compound, symmetry, system, theory, remark, result, lab value
BaSrUNiO6, F-43m, -, PET-OMat-S (machine-learned potential), -, θ_D^el 367.4 K, -
Fe2P2O7, P21/c, "(010) surface, 4.9 Å film", r2SCAN+rVV10, -, ionization energy 5.22 eV, -
Ti5NbRu6, Immm, "(001)-oriented surface, slab thickness = 6.5 Å", r2SCAN+SOC, -, electron work function 4.60 eV, -
NiV2F12, P-1, "sheet, layer count 2", rVV10, doubtful, direction-averaged hole mass m_h (harmonic mean) 8.056 m_0, -
Ru4Cu3O12, Im-3, -, r2SCAN, -, DOS near E_F (about ±0.4 eV) 0.659 states/eV per atom, -
Mn4AlSnC2, P-6m2, "point defect V_{C}[0], calculated in a cell of 32 atoms", r2SCAN, not the ground state, mean outward relaxation of the nearest neighbours around the defect 0.051 Å; largest displacement of a host atom 0.065 Å, -
SrCa3Cu2Sb2, P-4m2, -, LDA, doubtful: the gap is so narrow that the bands may be crossed or inverted, theoretical band-gap energy 0.06 eV, -
Pt5S3Se6Te, P3m1, "point defect S_{i}[0], pure-element reservoirs, 45-atom supercell", r2SCAN+rVV10, doubtful: it includes the strain energy of another functional's geometry, E_f 0.81 eV, -
YSc2In3N6, P4/mmm, "neutral Y vacancy, 48-atom cell, from the pure elements", BLYP, doubtful: it includes the strain energy of another functional's geometry, E_f 8.00 eV, -
HfCoSi, Pnma, "(010)-oriented surface, slab thickness = 3.8 Å", r2SCAN, -, mean NN distance 2.323 Å; slab thickness d between the centres of the outermost atoms 2.370 Å; closest atom–atom distance 2.248 Å, -
RbVBr3, P63/mmc, -, r2SCAN, -, maximum local spin moment 2.659 Bohr magnetons, "ordered moment = 1.5 μB (hexagonal, for V, extrapolated to 0 K)"
Au3In2Sb, Cmcm, "(010)-oriented surface, slab thickness = 11.1 Å", HSEsol, -, theoretical band-gap energy 0.00 eV, -